Calculations on a N-on-Si antisite defect in beta-silicon nitride (space group P6$_3$/m) (Cs geometry, charge q = +1) with HSE06 at r²SCAN's lattice yield a mean N–N distance (defect N to 4 neighbours) of 1.514 Å.

Calculations on a N-on-Al antisite defect in AlN (aluminum nitride) (defect charge +2, point group C3v) with HSE06 at r²SCAN's lattice yield a mean N–N distance (defect N to 4 neighbours) of 1.545 Å.